DFT results

[harmonic transition-state theory on r2SCAN+rVV10//rev-vdW-DF2] dissociation of adsorbed CF3CO into adsorbed CF2CO and F on Rh(211) (remark: the same calculation in rev-vdW-DF2 missed its lab check on barriers; the slab's lower magnetic state isn't used): log10 of the forward rate constant in s⁻¹ at 200 °C = 3.5, log10 of the forward rate constant in s⁻¹ at 300 °C = 5.1, log10 of the forward rate constant in s⁻¹ at 400 °C = 6.2, common logarithm of the rate constant of the back reaction in s⁻¹ per site, at 300 °C and unit coverages = -2.7
[harmonic transition-state theory on optB88-vdW//rev-vdW-DF2] loss of one Br atom from adsorbed Al(CH3)3Br to the Al/Sc-terminated Al3Sc(111) surface, leaving Al(CH3)3* and Br* (remark: the same calculation in rev-vdW-DF2 missed its lab check on barriers; an adsorbate has partly split): log10 of the forward rate constant in s⁻¹ at 200 °C = 11.8, log10 of the forward rate constant in s⁻¹ at 300 °C = 11.9, log10 of the forward rate constant in s⁻¹ at 400 °C = 12.0
[harmonic transition-state theory on rev-vdW-DF2] dissociation of adsorbed OCH(O)NCHO into adsorbed OCHNCHO and O on Cu(111) (remark: this method missed its lab check on barriers): log10 of the forward rate constant in s⁻¹ at 200 °C = 10.1, log10 of the forward rate constant in s⁻¹ at 300 °C = 10.7, log10 of the forward rate constant in s⁻¹ at 400 °C = 11.0, common logarithm of the rate constant of the back reaction in s⁻¹ per site, at 300 °C and unit coverages = 5.6
[harmonic transition-state theory on optB88-vdW//rev-vdW-DF2] step in which adsorbed CHCHCHCHCC and adsorbed O react to give adsorbed CCHCHCHCC and adsorbed OH on Mo(111) (remark: the same calculation in rev-vdW-DF2 missed its lab check on barriers): log₁₀(k1/s⁻¹), forward step, per site with θ = 1 for each adsorbed reactant, T = 200 °C = 5.7, log₁₀(k1/s⁻¹), forward step, per site with θ = 1 for each adsorbed reactant, T = 300 °C = 6.9, log₁₀(k1/s⁻¹), forward step, per site with θ = 1 for each adsorbed reactant, T = 400 °C = 7.8, common logarithm of the rate constant of the back reaction in s⁻¹ per site, at 300 °C and unit coverages = 7.5
[harmonic transition-state theory on optB88-vdW//rev-vdW-DF2] *CHNH2 → *CHNH + *H on NiSi2(111) (Si-terminated) (remark: the same calculation in rev-vdW-DF2 missed its lab check on barriers): log10 of the forward rate constant in s⁻¹ at 200 °C = 6.9, log10 of the forward rate constant in s⁻¹ at 300 °C = 8.0, log10 of the forward rate constant in s⁻¹ at 400 °C = 8.7, common logarithm of the rate constant of the back reaction in s⁻¹ per site, at 300 °C and unit coverages = 6.9
[harmonic transition-state theory on RPBE//rev-vdW-DF2] reaction Ti(CH3CH(CH3)O)3(NH3)* → Ti(CH3CH(CH3)O)3* + NH3* on N/Ti-terminated TiN(100) (remark: the saddle is mainly another motion than the bond's breaking): log10 of the forward rate constant in s⁻¹ at 200 °C = 11.0, log10 of the forward rate constant in s⁻¹ at 300 °C = 11.3, log10 of the forward rate constant in s⁻¹ at 400 °C = 11.6, common logarithm of the rate constant of the back reaction in s⁻¹ per site, at 300 °C and unit coverages = 4.3
[harmonic transition-state theory on optB88-vdW//rev-vdW-DF2] dissociation of adsorbed IrO3 into adsorbed IrO2 and O on Ir(211) (remark: the same calculation in rev-vdW-DF2 missed its lab check on barriers): log10 of the forward rate constant in s⁻¹ at 200 °C = 9.1, log10 of the forward rate constant in s⁻¹ at 300 °C = 9.8, log10 of the forward rate constant in s⁻¹ at 400 °C = 10.3, common logarithm of the rate constant of the back reaction in s⁻¹ per site, at 300 °C and unit coverages = -1.6
[harmonic transition-state theory on RPBE//rev-vdW-DF2] decomposition AlH(CH3)Br* → Al(CH3)Br* + H* over Al-terminated γ-TiAl(110): log10 of the forward rate constant in s⁻¹ at 200 °C = 12.5, log10 of the forward rate constant in s⁻¹ at 300 °C = 12.7, log10 of the forward rate constant in s⁻¹ at 400 °C = 12.8, common logarithm of the rate constant of the back reaction in s⁻¹ per site, at 300 °C and unit coverages = 8.7, reactive sticking coefficient at 300 °C (log10) = 0.0
[harmonic transition-state theory on rev-vdW-DF2] reaction cyclo[C(C(C)(CH2))CHCC(C)CHCH]* → CH2C(C)C(CHC)CHCHCC* on Ru(10-11) (remark: this method missed its lab check on barriers): log10 of the forward rate constant in s⁻¹ at 200 °C = 8.7, log10 of the forward rate constant in s⁻¹ at 300 °C = 9.5, log10 of the forward rate constant in s⁻¹ at 400 °C = 10.1, log₁₀ of the backward rate constant kb (s⁻¹) at 300 °C = 6.4
[harmonic transition-state theory on r2SCAN+rVV10//rev-vdW-DF2] *SiHBr → *SiBr + *H on TaSi2(10-12) (Si-terminated) (remark: the same calculation in rev-vdW-DF2 missed its lab check on barriers; the surface itself rearranges): log10 of the forward rate constant in s⁻¹ at 200 °C = 12.7, log10 of the forward rate constant in s⁻¹ at 300 °C = 12.8, log10 of the forward rate constant in s⁻¹ at 400 °C = 12.9
[harmonic transition-state theory on rev-vdW-DF2] reaction Cu(iPr-amd)* → Cu(CH3CH(CH2)NC(CH3)NCH(CH3)CH3)* + H* on Al-terminated θ-CuAl2(001), iPr-amd: N,N'-diisopropylacetamidinate (remark: this method missed its lab check on barriers): log10 of the forward rate constant in s⁻¹ at 200 °C = -1.5, log10 of the forward rate constant in s⁻¹ at 300 °C = 0.9, log10 of the forward rate constant in s⁻¹ at 400 °C = 2.6, common logarithm of the rate constant of the back reaction in s⁻¹ per site, at 300 °C and unit coverages = 2.2, reactive sticking coefficient at 300 °C (log10) = 0.0
[harmonic transition-state theory on optB88-vdW//rev-vdW-DF2] loss of one H atom from adsorbed CH3CHCH2 to the Al/Ni-terminated NiAl(110) surface, leaving CH2CHCH2* and H* (remark: the same calculation in rev-vdW-DF2 missed its lab check on barriers): log10 of the forward rate constant in s⁻¹ at 200 °C = 3.4, log10 of the forward rate constant in s⁻¹ at 300 °C = 5.1, log10 of the forward rate constant in s⁻¹ at 400 °C = 6.3, common logarithm of the rate constant of the back reaction in s⁻¹ per site, at 300 °C and unit coverages = 6.3, reactive sticking coefficient at 300 °C (log10) = -8.9
[harmonic transition-state theory on RPBE//rev-vdW-DF2] reaction Al(N(CH3)2)Cl2* → AlCl2* + N(CH3)2* on Al/Rh-terminated RhAl(110): log10 of the forward rate constant in s⁻¹ at 200 °C = 4.7, log10 of the forward rate constant in s⁻¹ at 300 °C = 6.1, log10 of the forward rate constant in s⁻¹ at 400 °C = 7.1, common logarithm of the rate constant of the back reaction in s⁻¹ per site, at 300 °C and unit coverages = 8.5, reactive sticking coefficient at 300 °C (log10) = -3.9
[harmonic transition-state theory on optB88-vdW//rev-vdW-DF2] CH3CH2CH3* → CH3CH2CH2* + H* on the Si-terminated tetragonal WSi2(112) surface (remark: the same calculation in rev-vdW-DF2 missed its lab check on barriers): log10 of the forward rate constant in s⁻¹ at 200 °C = -3.2, log10 of the forward rate constant in s⁻¹ at 300 °C = -0.6, log10 of the forward rate constant in s⁻¹ at 400 °C = 1.2, common logarithm of the rate constant of the back reaction in s⁻¹ per site, at 300 °C and unit coverages = -7.2, reactive sticking coefficient at 300 °C (log10) = -12.4
[harmonic transition-state theory on RPBE//rev-vdW-DF2] *Si2Cl6 → *SiCl2SiCl3 + *Cl on Mo3Si(110) (Si-terminated) (remark: DFT didn't follow the whole path; the reactant is unbound in this method, so this means little): log10 of the forward rate constant in s⁻¹ at 200 °C = 10.8, log10 of the forward rate constant in s⁻¹ at 300 °C = 11.1, log10 of the forward rate constant in s⁻¹ at 400 °C = 11.2
[harmonic transition-state theory on RPBE//rev-vdW-DF2] dissociation of adsorbed SiH3F into adsorbed SiH3 and F on W(110) (remark: it probably has a faster way to split): log10 of the forward rate constant in s⁻¹ at 200 °C = 5.1, log10 of the forward rate constant in s⁻¹ at 300 °C = 6.4, log10 of the forward rate constant in s⁻¹ at 400 °C = 7.4, common logarithm of the rate constant of the back reaction in s⁻¹ per site, at 300 °C and unit coverages = 9.9, reactive sticking coefficient at 300 °C (log10) = 0.0
[harmonic transition-state theory on optB88-vdW//rev-vdW-DF2] Cl transfer from adsorbed SiCl2N(C(CH3)(NCH(CH3)2))(CH(CH3)2) to the Co/Si-terminated CoSi(100) surface (forming SiClN(C(CH3)(NCH(CH3)2))(CH(CH3)2)* and Cl*) (remark: the same calculation in rev-vdW-DF2 missed its lab check on barriers): log10 of the forward rate constant in s⁻¹ at 200 °C = 7.7, log10 of the forward rate constant in s⁻¹ at 300 °C = 8.6, log10 of the forward rate constant in s⁻¹ at 400 °C = 9.2, common logarithm of the rate constant of the back reaction in s⁻¹ per site, at 300 °C and unit coverages = 9.9
[harmonic transition-state theory on rev-vdW-DF2] surface reaction SiCl2I(a) → SiClI(a) + Cl(a) on the Si termination of TiSi(210) (unit cell axes b < c < a) (remark: this method missed its lab check on barriers): log10 of the forward rate constant in s⁻¹ at 200 °C = 11.3, log10 of the forward rate constant in s⁻¹ at 300 °C = 11.6, log10 of the forward rate constant in s⁻¹ at 400 °C = 11.7, common logarithm of the rate constant of the back reaction in s⁻¹ per site, at 300 °C and unit coverages = 9.6
[harmonic transition-state theory on rev-vdW-DF2] SiHCl3* → SiHCl2* + Cl* on the Si/Ti-terminated C54-TiSi2(131) surface (lattice parameters a < b < c) (remark: this method missed its lab check on barriers): log10 of the forward rate constant in s⁻¹ at 200 °C = 11.0, log10 of the forward rate constant in s⁻¹ at 300 °C = 11.3, log10 of the forward rate constant in s⁻¹ at 400 °C = 11.5, common logarithm of the rate constant of the back reaction in s⁻¹ per site, at 300 °C and unit coverages = -7.9, reactive sticking coefficient at 300 °C (log10) = 0.0
[harmonic transition-state theory on RPBE//rev-vdW-DF2] H2O* + Cl* → HCl* + OH* on CoAl(110) (Al/Co termination): log₁₀(k1/s⁻¹), forward step, per site with θ = 1 for each adsorbed reactant, T = 200 °C = 1.5, log₁₀(k1/s⁻¹), forward step, per site with θ = 1 for each adsorbed reactant, T = 300 °C = 3.5, log₁₀(k1/s⁻¹), forward step, per site with θ = 1 for each adsorbed reactant, T = 400 °C = 4.8, common logarithm of the rate constant of the back reaction in s⁻¹ per site, at 300 °C and unit coverages = 9.6
[harmonic transition-state theory on r2SCAN+rVV10//rev-vdW-DF2] bond scission of adsorbed SiCl2CH3 that gives CH3* and SiCl2* on the Si-terminated (111) surface of CoSi2 (remark: the same calculation in rev-vdW-DF2 missed its lab check on barriers): log10 of the forward rate constant in s⁻¹ at 200 °C = 4.0, log10 of the forward rate constant in s⁻¹ at 300 °C = 5.4, log10 of the forward rate constant in s⁻¹ at 400 °C = 6.5, common logarithm of the rate constant of the back reaction in s⁻¹ per site, at 300 °C and unit coverages = 5.1
[harmonic transition-state theory on r2SCAN+rVV10//rev-vdW-DF2] dissociation of cyclo[CH2CH2CH2CH2CH2CH2CH2CH2]* into cyclo[CH2CH2CH2CH2CH2CH2CH2CH]* and H* on the Si-terminated PtSi(011) surface (axes b < a < c) (remark: the same calculation in rev-vdW-DF2 missed its lab check on barriers): log10 of the forward rate constant in s⁻¹ at 200 °C = 1.9, log10 of the forward rate constant in s⁻¹ at 300 °C = 3.7, log10 of the forward rate constant in s⁻¹ at 400 °C = 5.0, common logarithm of the rate constant of the back reaction in s⁻¹ per site, at 300 °C and unit coverages = -7.2, reactive sticking coefficient at 300 °C (log10) = -7.3
[harmonic transition-state theory on optB88-vdW//rev-vdW-DF2] SiHF3* dissociation to SiHF2* + F* on Si-terminated RhSi(011), a MnP-type structure indexed with b < a < c (remark: the same calculation in rev-vdW-DF2 missed its lab check on barriers; only an estimate, as no saddle converged): log10 of the forward rate constant in s⁻¹ at 200 °C = 11.4, log10 of the forward rate constant in s⁻¹ at 300 °C = 11.3, log10 of the forward rate constant in s⁻¹ at 400 °C = 11.3, common logarithm of the rate constant of the back reaction in s⁻¹ per site, at 300 °C and unit coverages = 3.8, reactive sticking coefficient at 300 °C (log10) = -1.3
[harmonic transition-state theory on optB88-vdW//rev-vdW-DF2] dissociation of adsorbed CH2CHCH2 into adsorbed CH2CHCH and H on Ni(111) (remark: the same calculation in rev-vdW-DF2 missed its lab check on barriers): log10 of the forward rate constant in s⁻¹ at 200 °C = 7.8, log10 of the forward rate constant in s⁻¹ at 300 °C = 8.7, log10 of the forward rate constant in s⁻¹ at 400 °C = 9.4, common logarithm of the rate constant of the back reaction in s⁻¹ per site, at 300 °C and unit coverages = 8.5
[harmonic transition-state theory on r2SCAN+rVV10//rev-vdW-DF2] the reaction CH3CH* → CH2CH* + H* on Co(0001) (remark: the same calculation in rev-vdW-DF2 missed its lab check on barriers): log10 of the forward rate constant in s⁻¹ at 200 °C = 9.6, log10 of the forward rate constant in s⁻¹ at 300 °C = 10.1, log10 of the forward rate constant in s⁻¹ at 400 °C = 10.4, common logarithm of the rate constant of the back reaction in s⁻¹ per site, at 300 °C and unit coverages = 7.6
[harmonic transition-state theory on rev-vdW-DF2] reaction ZrCp2* → Zr(Cp)* + (Cp)* on Si-terminated ZrSi2(021) (axes c < a < b) (remark: this method missed its lab check on barriers; DFT didn't follow the whole path): log10 of the forward rate constant in s⁻¹ at 200 °C = 0.7, log10 of the forward rate constant in s⁻¹ at 300 °C = 3.0, log10 of the forward rate constant in s⁻¹ at 400 °C = 4.6, common logarithm of the rate constant of the back reaction in s⁻¹ per site, at 300 °C and unit coverages = 0.3
[harmonic transition-state theory on r2SCAN+rVV10//rev-vdW-DF2] H-elimination step cyclo[C(CH2CH3)(SiH)CHCHCHCH]* → cyclo[C(CH2CH3)(Si)CHCHCHCH]* + H* on a NiSi(111) slab with Ni/Si termination (remark: the same calculation in rev-vdW-DF2 missed its lab check on barriers; the surface itself rearranges): log10 of the forward rate constant in s⁻¹ at 200 °C = 6.9, log10 of the forward rate constant in s⁻¹ at 300 °C = 8.0, log10 of the forward rate constant in s⁻¹ at 400 °C = 8.8
[harmonic transition-state theory on rev-vdW-DF2] *RuF4 → *RuF3 + *F on RuAl(100) (Al-terminated) (remark: this method missed its lab check on barriers; further bonds break past the saddle): log10 of the forward rate constant in s⁻¹ at 200 °C = 6.9, log10 of the forward rate constant in s⁻¹ at 300 °C = 8.1, log10 of the forward rate constant in s⁻¹ at 400 °C = 8.9, common logarithm of the rate constant of the back reaction in s⁻¹ per site, at 300 °C and unit coverages = 8.4
[harmonic transition-state theory on RPBE//rev-vdW-DF2] the reaction MoO2N* → MoO2* + N* on Mo/N-terminated β-Mo2N(001): log10 of the forward rate constant in s⁻¹ at 200 °C = 3.2, log10 of the forward rate constant in s⁻¹ at 300 °C = 5.0, log10 of the forward rate constant in s⁻¹ at 400 °C = 6.2, common logarithm of the rate constant of the back reaction in s⁻¹ per site, at 300 °C and unit coverages = 1.2
[harmonic transition-state theory on r2SCAN+rVV10//rev-vdW-DF2] reaction C2* → 2 C* on Si-terminated HfSi(210) (axes b < c < a) (remark: the same calculation in rev-vdW-DF2 missed its lab check on barriers; the saddle has no imaginary mode on a rigid slab; the surface itself rearranges): log10 of the forward rate constant in s⁻¹ at 200 °C = -6.5, log10 of the forward rate constant in s⁻¹ at 300 °C = -3.0, log10 of the forward rate constant in s⁻¹ at 400 °C = -0.6
[harmonic transition-state theory on rev-vdW-DF2] reaction chd* → cyclo[CH2CHCHCHCHCH]* + H* on Ru/Si-terminated CsCl-type RuSi(110), chd: 1,3-cyclohexadiene (remark: this method missed its lab check on barriers): log10 of the forward rate constant in s⁻¹ at 200 °C = 5.6, log10 of the forward rate constant in s⁻¹ at 300 °C = 7.0, log10 of the forward rate constant in s⁻¹ at 400 °C = 7.9, common logarithm of the rate constant of the back reaction in s⁻¹ per site, at 300 °C and unit coverages = 7.4, reactive sticking coefficient at 300 °C (log10) = 0.0